Simulation summary

Crystal & Symmetry & Functional & Formation energy [eV per atom] \\
\hline
Pd$_{4}$Pt$_{4}$Si$_{3}$Ge & I4mm, #107 & r2SCAN & -0.61 \\